HgZnSTe (P3m1) by Stillinger-Weber (force field) => shear modulus (Hill average) 22.02 GPa, Young's modulus (Hill average) 60.16 GPa, elastic constant C11 110.0 GPa, elastic constant C12 65.93 GPa, elastic constant C13 56.10 GPa, elastic constant C33 100.6 GPa